Computed values

Mg$_4$STe$_3$ (No. 31); DFT (PBEsol); total (electronic + ionic) dielectric constant: 8.0
InSbO$_4$ (No. 14); r2SCAN meta-GGA; total (electronic + ionic) dielectric constant: 11.8
SrO$_2$ (No. 63), -1% biaxial strain in the (001) plane; DFT (PBEsol); total (electronic + ionic) dielectric constant: 6.9
InNaO$_2$ (No. 122); r2SCAN+D3(BJ) (remark: doubtful: it relaxed to a cell whose proportions differ from the given one's by over 8%); total (electronic + ionic) dielectric constant: 8.2
NbLiF$_6$ (No. 12); DFT (PBEsol); total (electronic + ionic) dielectric constant: 6.4
Cd$_2$CaRb$_2$Te$_4$ (No. 12), on the lattice of Cs2CaCd2Te4; r2SCAN meta-GGA; total (electronic + ionic) dielectric constant: 12.1
Cs2SCl6 (Fm-3m); DFT (PBEsol); total (electronic + ionic) dielectric constant: 7.6
ScBaGeF (No. 129); r2SCAN meta-GGA (remark: doubtful); total (electronic + ionic) dielectric constant: 18.3
AlGeO3 (P-31m); r2SCAN meta-GGA; total (electronic + ionic) dielectric constant: 7.9
CaBa$_3$Se$_4$ (No. 123), -4.5% uniaxial strain along [110]; DFT (PBEsol); total (electronic + ionic) dielectric constant: 21.7
Sr4Br3Cl5 (Pm); r2SCAN meta-GGA; total (electronic + ionic) dielectric constant: 5.9
TiCa$_2$GeO$_6$ (No. 225); DFT (PBEsol) (remark: doubtful); total (electronic + ionic) dielectric constant: 225.0
SnInAlSrO$_6$ (No. 146); DFT (PBEsol); total (electronic + ionic) dielectric constant: 9.7
HfZnSc$_2$O$_6$ (No. 146); r2SCAN+D3(BJ); total (electronic + ionic) dielectric constant: 19.1
Ga$_2$Zn$_2$CaN$_4$ (No. 8); DFT (PBEsol) (remark: doubtful); total (electronic + ionic) dielectric constant: 21.4
HgLi$_2$SiSe$_4$ (No. 121); DFT (PBEsol); total (electronic + ionic) dielectric constant: 11.8